DFT results

When triclinic Ba8Sn3GeP8 in P1, no. 1 is calculated with DFT-r2SCAN, the mean electron effective mass is 0.58 m_e.
When a (100)-oriented orthorhombic RbBa2TaO5 surface in Immm, no. 71 (8.1-Å-thick slab) is calculated with DFT-PBEsol, the electron affinity is 1.03 eV.
We ran r2SCAN+SOC on a (110)-oriented L10 VPt surface (9.4-Å-thick slab) and found that its surface energy is 2.85 J/m2.
When a (010)-oriented orthorhombic CrPdAs surface in Pnma, no. 62 (3.8-Å-thick slab) is calculated with DFT-PBEsol, the computed band gap is 0.00 eV.
We ran PET-OMat-S (machine-learned potential) on hexagonal Pb5GeSe6 in P-62m, no. 189 and found that its elastic Debye temperature is 158.4 K.
We ran DFT-PBEsol on the (11-20) surface of MgTi2C in R3m (6.1 Å film) and found that its computed band gap is 0.00 eV.
We ran DFT-r2SCAN on Zr2NbSb in P4/mmm and found that its density of states within about 0.4 eV of the Fermi level is 0.635 states/eV per atom, its shear modulus (Hill average) is 63.66 GPa, its Young's modulus (Hill average) is 163.2 GPa, its elastic constant C11 is 198.1 GPa, its elastic constant C12 is 106.5 GPa and its elastic constant C13 is 73.02 GPa.
When a neutral missing nitrogen atom (v_N) (next to 5 Ti and 1 Zr) in orthorhombic ZrTi3N2 in Amm2, no. 38 (24 atoms/cell) is calculated with AM05, the density of states within about 0.4 eV of the Fermi level is 0.661 states/eV per atom.
When neutral antisite niobium on the titanium sublattice (Nb_Ti) in trigonal TiNbWN3 in P3m1, no. 156 (24 atoms/cell) is calculated with WC, the density of states within about 0.4 eV of the Fermi level is 0.207 states/eV per atom.
When a substitutional silicon impurity at the phosphorus site (Si_P) in tetragonal Cu3PSe4 in I-42m, no. 121 (site fraction 1/4) is calculated with DFT-PBEsol, the substitution energy is -1.22 eV.
When the (100) surface of Ti4MoC4 in I4/m (13.5 Å film) is calculated with DFT-HSE06, the density of states within about 0.2 eV of the Fermi level is 0.332 states/eV per atom.
We ran DFT-r2SCAN on neutral antisite gallium on the aluminum sublattice (Ga_Al) (3-fold site) in triclinic Ga5Al2N5P2 in P1, no. 1 (28-atom host supercell, chemical potentials taken from the elemental phases) and found that its formation energy is 1.53 eV.
We ran DFT-r2SCAN on a (100)-oriented orthorhombic Nb2WMo4 surface in Fmm2, no. 42 (4.7-Å-thick slab) and found that its density of states within about 0.2 eV of the Fermi level is 0.781 states/eV per atom.
We ran DFT-HSE06 on a (010)-oriented monoclinic Hf5TaC6 surface in C2/m, no. 12 (14.6-Å-thick slab) (remark: doubtful: it includes the strain energy of another functional's geometry) and found that its surface energy is 3.81 J/m2.
We ran DFT-r2SCAN on a neutral Cu vacancy in Ni8CuSn2Sb in Cm (48-atom cell, from the pure elements) and found that its formation energy is 0.25 eV.
We ran DFT-PBEsol on Zr substituting for Ti in TiMnCu4In2 in P4/mmm (1 in 4) and found that its density of states within about 0.4 eV of the Fermi level is 0.410 states/eV per atom, its spin polarisation near the Fermi level is 5.41 %, its net spin moment of the cell is 15.67 μB and its largest spin moment on one atom is 3.696 μB.